DFT results

## Ba6SnO8 (Fm-3m), -1.5% biaxial strain in the (001) plane
HSE06 results
remark: doubtful: two programs disagree under PBEsol
total energy per atom referenced to zero strain: 4.804 meV atom⁻¹

## Ti-Co-Al compound Ti₅Co₄Al (P4/mmm), under biaxial strain of -1% in the (110) plane
EAM (force field) results
remark: doubtful: it relaxed to a cell whose proportions differ from the given one's by over 8%
total energy per atom referenced to zero strain: 1.584 meV atom⁻¹
half-trace of the in-plane stress tensor (compression negative): -1.755 GPa

## Sc₆AsN₅ (P31m), under biaxial strain of +1% in the (0001) plane
GGA-PBEsol results
total energy per atom referenced to zero strain: 0.806 meV atom⁻¹
half-trace of the in-plane stress tensor (compression negative): 0.778 GPa

## ordered Zr₁.₅Ti₁.₅CN₂ (Pmm2), -1.2% uniaxial deformation along [010]
PET-OMAD-S (machine-learned potential) results
total energy per atom referenced to zero strain: 2.498 meV atom⁻¹
uniaxial normal stress (compression negative): -6.271 GPa

## Fe6PtPd (Fm-3m), +1.5% uniaxial strain along [001]
EAM (force field) results
total energy per atom referenced to zero strain: 0.476 meV atom⁻¹
uniaxial normal stress (compression negative): 0.886 GPa

## Mg2HgZnS4 (Cm), -1.5% biaxial strain in the (010) plane
PET-OMat-S (machine-learned potential) results
total energy per atom referenced to zero strain: 3.170 meV atom⁻¹
half-trace of the in-plane stress tensor (compression negative): -1.431 GPa

## sodium cadmium bromide (Na₂CdBr₄) (Cmmm), -0.75% uniaxial deformation along [001]
LDA results
total energy per atom referenced to zero strain: 0.187 meV atom⁻¹
uniaxial normal stress (compression negative): -0.273 GPa

## Sn₃O₄ (tritin tetroxide) (P2₁/c), under biaxial strain of +3% in the (100) plane
rev-vdW-DF2 results
total energy per atom referenced to zero strain: 11.94 meV atom⁻¹
half-trace of the in-plane stress tensor (compression negative): 3.824 GPa

## iridium gallium oxide (IrGa₂O₆) (Pnnm), +1% uniaxial deformation along [100]
MACE-MPA-0 (machine-learned potential) results
total energy per atom referenced to zero strain: 0.132 meV atom⁻¹
uniaxial normal stress (compression negative): 0.391 GPa

## CdO (cadmium oxide) (Fm3̄m), uniaxial [001] strain of +2.25%, laterally clamped
GGA-PBEsol results
total energy per atom referenced to zero strain: 3.780 meV atom⁻¹
uniaxial normal stress (compression negative): 4.245 GPa

## ordered Cu₂Zn₀.₅Hg₀.₅GeSSe₃ (Cm), under biaxial strain of +3% in the (001) plane
GAM results
total energy per atom referenced to zero strain: 10.96 meV atom⁻¹
half-trace of the in-plane stress tensor (compression negative): 2.506 GPa

## PbCdSnTe3 (P3m1), +3.6% biaxial strain in the (0001) plane, other dimensions held
PET-OMat-S (machine-learned potential) results
total energy per atom referenced to zero strain: 18.53 meV atom⁻¹
half-trace of the in-plane stress tensor (compression negative): 2.140 GPa

## Pd2Cu2Sn (C2/m), +3% biaxial strain in the (001) plane, other dimensions held
PET-OMat-S (machine-learned potential) results
total energy per atom referenced to zero strain: 23.14 meV atom⁻¹
half-trace of the in-plane stress tensor (compression negative): 7.518 GPa

## FeCoPd4Ni5 (Cm), +3% biaxial strain in the (001) plane, other dimensions held
EAM (force field) results
total energy per atom referenced to zero strain: 22.71 meV atom⁻¹
half-trace of the in-plane stress tensor (compression negative): 9.056 GPa

## zirconium nickel germanide (Zr₃Ni₄Ge₄) (Immm), shear strain of +1.5% between the [100] and [010] directions
PET-OMat-S (machine-learned potential) results
total energy per atom referenced to zero strain: 1.061 meV atom⁻¹
shear component of the stress tensor: 1.482 GPa

## Ce-Pt compound CePt (Cmcm), +3.6% uniaxial deformation along [100]
PET-OMat-S (machine-learned potential) results
total energy per atom referenced to zero strain: 4.696 meV atom⁻¹
uniaxial normal stress (compression negative): 1.703 GPa

## Cu-Ir compound CuIr₇ (Fm3̄m), under biaxial strain of -3% in the (001) plane
CHGNet 0.3.0 (machine-learned potential) results
total energy per atom referenced to zero strain: 28.75 meV atom⁻¹
half-trace of the in-plane stress tensor (compression negative): -11.01 GPa

## lanthanum lead iodide (La₂PbI₂) (R3̄m), under biaxial strain of -0.5% in the (001) plane
rev-vdW-DF2 results
total energy per atom referenced to zero strain: 0.343 meV atom⁻¹
half-trace of the in-plane stress tensor (compression negative): -0.263 GPa

## In₂Al₅As₄Sb₃ (R3m), +1.5% uniaxial deformation along [0001]
SOGGA results
total energy per atom referenced to zero strain: 1.797 meV atom⁻¹
uniaxial normal stress (compression negative): 1.452 GPa

## Fe-Ir compound FeIr₃ (Pm3̄m), -1.6% uniaxial deformation along [001]
PET-OMat-S (machine-learned potential) results
total energy per atom referenced to zero strain: 3.099 meV atom⁻¹
uniaxial normal stress (compression negative): -4.354 GPa

## In-Ga-Bi compound In₆GaBi (P4/mmm), +3% equibiaxial strain in (100), other strain components zero
r²SCAN results
remark: doubtful
total energy per atom referenced to zero strain: 11.71 meV atom⁻¹

## VFe2Pd6 (Fmmm), -3% uniaxial strain along [001], other dimensions held
PET-OMat-S (machine-learned potential) results
total energy per atom referenced to zero strain: 8.563 meV atom⁻¹
uniaxial normal stress (compression negative): -6.470 GPa

## ordered Sn₀.₃₇₅Ge₀.₃₁₂₅Si₀.₃₁₂₅ (P3m1), under biaxial strain of +2% in the (0001) plane
GFN1-xTB (tight binding) results
total energy per atom referenced to zero strain: 6.729 meV atom⁻¹
half-trace of the in-plane stress tensor (compression negative): 2.037 GPa

## La4Co2ZnCd2 (Pm), +3% biaxial strain in the (001) plane
MACE-MPA-0 (machine-learned potential) results
total energy per atom referenced to zero strain: 9.862 meV atom⁻¹
half-trace of the in-plane stress tensor (compression negative): 1.988 GPa